{"compound": "film of hexagonal Tb(0001) on tetragonal InGaSb2(112) [zincblende (110)]", "method": "r2SCAN+rVV10 with HSE06 band edges", "remark": "this method failed a lab check: a barrier's change between two metals on one substrate; 4f levels left out", "n-type SBH [eV]": -0.132, "p-type SBH [eV]": 0.244}
{"compound": "NiAs-type RhTe(10-10)/tetragonal AlGaAs2(100) [zincblende (110)] junction", "method": "r2SCAN+rVV10", "shortest distance across the interface [angstrom]": 2.51, "interface dipole (ID) [eV]": 0.223}
{"compound": "hexagonal Hf2S(10-12)/rhombohedral AgInO2(01-12) junction", "method": "r2SCAN+rVV10", "shortest distance across the interface [angstrom]": 1.93, "interface dipole (ID) [eV]": -0.454}
{"compound": "TaN(11-20) (P-6m2)/rhombohedral Al2O3(01-12) junction", "method": "r2SCAN+rVV10", "remark": "this method failed a lab check: work of separation", "work of separation (WoS) [J m⁻²]": 1.85}
{"compound": "tetragonal NbAs(101)/orthorhombic SrGa2Te4(010) junction", "method": "r2SCAN+rVV10", "remark": "this method failed a lab check: work of separation", "work of separation (WoS) [J m⁻²]": 0.715}
{"compound": "Pm-3m Ti3AlC(110) on Fd-3m HfMo2(110)", "method": "r2SCAN+rVV10", "work of separation (WoS) [J m⁻²]": 5.22, "shortest distance across the interface [angstrom]": 2.61, "CPD [eV]": -0.511}
{"compound": "Fm-3m Cu(110) on Pnnm PtO2(010)", "method": "r2SCAN+rVV10 with HSE06 band edges", "remark": "this method failed a lab check: a barrier's change between two metals on one substrate", "n-type SBH [eV]": 1.08, "p-type SBH [eV]": 1.03}
{"compound": "InP/In0.75Ga0.25As0.5P0.5 heterojunction grown on InP(001)", "method": "HSE06 + SOC", "conduction band offset (In0.75Ga0.25As0.5P0.5 relative to InP) [eV]": -0.183, "valence band offset (InP relative to In0.75Ga0.25As0.5P0.5) [eV]": -0.241, "calculated band gap Eg of InP [eV]": 1.38, "calculated band gap Eg of In0.75Ga0.25As0.5P0.5 [eV]": 0.960}